Simulation summary

atomic Co adsorbed on Al/Co-terminated CoAl(110) precovered with 2.2 I per nm², in-plane cell area 0.91 nm²
functional: rev-vdW-DF2
minimum Co(ads)-Co(surf) bond distance: 2.22 Å
shortest adsorbate-to-substrate Co–Al bond distance: 2.60 Å